InGa4AsSb4 in R3m, no. 160 was studied in DFT-PBEsol, where its near-Fermi-level density of states (DOS, window half-width ≈ 0.2 eV) equals 0.045 states/eV per atom, its GH equals 28.18 GPa, its Hill Young's modulus EH equals 71.46 GPa, its C11 equals 91.16 GPa, its C12 equals 32.93 GPa and its C13 equals 27.42 GPa.

Within hybrid DFT (HSE06), V2Cr3 in I4/mmm, no. 139 is found to have a near-Fermi-level density of states (DOS, window half-width ≈ 0.2 eV) of 0.524 states/eV per atom, a C11 of 492.7 GPa, a C12 of 138.3 GPa, a C13 of 152.5 GPa, a C33 of 455.9 GPa and a C44 of -115.5 GPa.

LaPd2Ga in R-3m, no. 166 was studied in TM, where its near-Fermi-level density of states (DOS, window half-width ≈ 0.2 eV) equals 0.562 states/eV per atom and its mean Fermi speed equals 5.311 10⁵ m/s.

Ti4PtCu in P4/mmm, no. 123 was studied in hybrid DFT (HSE06), where its near-Fermi-level density of states (DOS, window half-width ≈ 0.2 eV) equals 0.466 states/eV per atom.

Ta5Mo3 in Cmmm, no. 65 was studied in DFT-PBEsol, where its near-Fermi-level density of states (DOS, window half-width ≈ 0.2 eV) equals 0.846 states/eV per atom, its GH equals 76.42 GPa, its Hill Young's modulus EH equals 206.6 GPa, its Hill-averaged Poisson ratio equals 0.351, its longitudinal acoustic velocity (polycrystalline average) equals 4.739 km/s and its S-wave velocity of the polycrystalline material equals 2.268 km/s.

Within optB86b-vdW, A15 Nb3Si in Pm-3n, no. 223 is found to have a near-Fermi-level density of states (DOS, window half-width ≈ 0.2 eV) of 1.360 states/eV per atom.

Within AM05, NbPdGe in P-62m is found to have a near-Fermi-level density of states (DOS, window half-width ≈ 0.2 eV) of 0.832 states/eV per atom.

Within LDA+U, CoNiTe2O2 in P4mm, no. 99 (under biaxial strain of -1.2% in the (001) plane) is found to have a near-Fermi-level density of states (DOS, window half-width ≈ 0.2 eV) of 0.665 states/eV per atom, a spin polarization around the Fermi energy of 0.75 % and a max. atomic spin moment ms of 2.083 μ_B.

MgZrRh in P4/nmm, no. 129 was studied in DFT (r2SCAN), where its near-Fermi-level density of states (DOS, window half-width ≈ 0.2 eV) equals 0.509 states/eV per atom, its intraband plasma frequency ωp (isotropic average) equals 3.602 eV, its ħω_p,ab equals 3.924 eV, its free-carrier plasma energy in the c direction equals 2.853 eV, its ⟨ρλ⟩ (orientational average) equals 17.18 10⁻¹⁶ Ω m² and its resistivity–mean free path product in the basal plane equals 14.82 10⁻¹⁶ Ω m².

Ti2SeS in Imma (on the lattice of Zr2SeS) was studied in DFT-PBEsol (remark: doubtful), where its near-Fermi-level density of states (DOS, window half-width ≈ 0.2 eV) equals 1.016 states/eV per atom.

Within HSE12s+SOC, YNi3Cu2 in P6/mmm, no. 191 is found to have a near-Fermi-level density of states (DOS, window half-width ≈ 0.2 eV) of 0.404 states/eV per atom.

Within DFT (r2SCAN), CaLa2Hg3 in P4/mmm, no. 123 is found to have a near-Fermi-level density of states (DOS, window half-width ≈ 0.2 eV) of 0.907 states/eV per atom.

3R-niobium disulfide (under biaxial strain of +1% in the (0001) plane) was studied in DFT (r2SCAN), where its near-Fermi-level density of states (DOS, window half-width ≈ 0.2 eV) equals 0.968 states/eV per atom and its mean Fermi speed equals 2.077 10⁵ m/s.

Within rVV10, TaW5Rh2 in P-4m2, no. 115 is found to have a near-Fermi-level density of states (DOS, window half-width ≈ 0.2 eV) of 1.163 states/eV per atom.

Cu3AsTe4 in I-42m, no. 121 (uniaxial strain ε = -1% along [100]) was studied in HISS, where its near-Fermi-level density of states (DOS, window half-width ≈ 0.2 eV) equals 0.088 states/eV per atom.

Within PBEsol+D3(BJ), AgHgSbO4 in I-4, no. 82 is found to have a near-Fermi-level density of states (DOS, window half-width ≈ 0.2 eV) of 0.158 states/eV per atom.

Within DFT-PBEsol, Sc2PdAg in P4/mmm is found to have a near-Fermi-level density of states (DOS, window half-width ≈ 0.2 eV) of 0.848 states/eV per atom, a mean Fermi speed of 4.516 10⁵ m/s, a GH of 32.10 GPa, a Hill Young's modulus EH of 87.42 GPa, a C11 of 133.3 GPa and a C12 of 91.64 GPa.

SnCdS2 in P4/mmm, no. 123 was studied in rev-vdW-DF2, where its near-Fermi-level density of states (DOS, window half-width ≈ 0.2 eV) equals 0.182 states/eV per atom and its mean Fermi speed equals 6.867 10⁵ m/s.

VAu4 in I4/mmm, no. 139 (under biaxial strain of -3% in the (001) plane) was studied in HSE03, where its near-Fermi-level density of states (DOS, window half-width ≈ 0.2 eV) equals 0.477 states/eV per atom and its ⟨σ∥⟩ (tension positive) equals -4.289 GPa.

sodium ozonide (NaO3) in P21, no. 4 (uniaxial strain ε = +0.5% along [001]) was studied in vdW-DF-C09, where its near-Fermi-level density of states (DOS, window half-width ≈ 0.2 eV) equals 1.124 states/eV per atom, its strain energy equals -0.075 meV/atom and its stress along the uniaxial loading direction (positive for tension) equals 0.057 GPa.

Within TPSS, AlB2-type vanadium diboride (under +4.5% shear between [0001] and [1-100]) is found to have a near-Fermi-level density of states (DOS, window half-width ≈ 0.2 eV) of 0.404 states/eV per atom and a mean Fermi speed of 4.952 10⁵ m/s.

VMoSi2C4 in P3m1, no. 156 was studied in WC, where its near-Fermi-level density of states (DOS, window half-width ≈ 0.2 eV) equals 0.474 states/eV per atom.

ScZrW4 in F-43m, no. 216 (under biaxial strain of -2.25% in the (111) plane) was studied in r²SCAN+SOC, where its near-Fermi-level density of states (DOS, window half-width ≈ 0.2 eV) equals 0.603 states/eV per atom, its strain energy equals 22.17 meV/atom and its ⟨σ∥⟩ (tension positive) equals -8.796 GPa.

Within DFT-PBEsol, PdPtH6 in R-3 (-0.8% biaxial strain in the (10-10) plane) is found to have a near-Fermi-level density of states (DOS, window half-width ≈ 0.2 eV) of 0.135 states/eV per atom, a strain energy of 0.049 meV/atom and a ⟨σ∥⟩ (tension positive) of -0.393 GPa.

Ta2WSi6 in C222, no. 21 was studied in r²SCAN+SOC, where its near-Fermi-level density of states (DOS, window half-width ≈ 0.2 eV) equals 0.261 states/eV per atom.

Lu2AlSi2 in Immm, no. 71 was studied in hybrid DFT (HSE06), where its near-Fermi-level density of states (DOS, window half-width ≈ 0.2 eV) equals 0.348 states/eV per atom.

Within hybrid DFT (HSE06), TiW5Sb2 in P-4m2, no. 115 is found to have a near-Fermi-level density of states (DOS, window half-width ≈ 0.2 eV) of 0.407 states/eV per atom.

Hf2ZnCu in P4/mmm, no. 123 was studied in DFT-PBEsol, where its near-Fermi-level density of states (DOS, window half-width ≈ 0.2 eV) equals 1.027 states/eV per atom, its mean Fermi speed equals 2.334 10⁵ m/s, its GH equals 34.74 GPa, its Hill Young's modulus EH equals 95.86 GPa, its C11 equals 155.4 GPa and its C12 equals 118.7 GPa.

NiAgGaAl in F-43m, no. 216 was studied in r²SCAN+rVV10, where its near-Fermi-level density of states (DOS, window half-width ≈ 0.2 eV) equals 0.231 states/eV per atom and its mean Fermi speed equals 11.02 10⁵ m/s.

Within DFT-PBEsol, Pb4Ge3Sn in P3m1, no. 156 is found to have a near-Fermi-level density of states (DOS, window half-width ≈ 0.2 eV) of 0.297 states/eV per atom.

Within DFT (r2SCAN), TaPtCuAl in F-43m, no. 216 is found to have a near-Fermi-level density of states (DOS, window half-width ≈ 0.2 eV) of 0.450 states/eV per atom, a mean Fermi speed of 4.803 10⁵ m/s, a GH of 37.57 GPa, a Hill Young's modulus EH of 106.2 GPa, a C11 of 222.6 GPa and a C12 of 194.8 GPa.

ZrTaSi2 in P21/m, no. 11 was studied in r²SCAN+SOC, where its near-Fermi-level density of states (DOS, window half-width ≈ 0.2 eV) equals 0.410 states/eV per atom.